Simulation summary

At the rev-vdW-DF2 level, atomic N on NH-precovered Rh(211) (9.4 NH/nm²) (1.07 nm² of surface per periodic cell) (remark: the layer rearranges into a higher form than its reference, and a lower one may exist) shows a shortest bond from adsorbate N to surface Rh of 1.85 Å.